Computed values

LaOBr(001) [P4/nmm]/InP(100) [F-43m] junction
functional: r2SCAN+rVV10
interfacial work of separation: 0.469 J/m^2
d_min (film–substrate): 3.01 Å
interfacial dipole: -0.0422 eV

CaMg2As2(0001) [P-3m1]/Cs2ZrCl6(111) [Fm-3m] junction
functional: r2SCAN+rVV10
interfacial work of separation: 0.328 J/m^2
d_min (film–substrate): 2.83 Å
interfacial dipole: 0.458 eV

P-3m1 Ag2F(01-11) on C2/m Zn2V2O7(110)
functional: r2SCAN+rVV10
d_min (film–substrate): 2.02 Å
interfacial dipole: -0.794 eV

Pt(110) [Fm-3m]/BaSrTi2O6(100) [I4mm] [perovskite (110)] junction, fit 2
functional: r2SCAN+rVV10
remark: this method failed a lab check: work of separation
interfacial work of separation: 1.54 J/m^2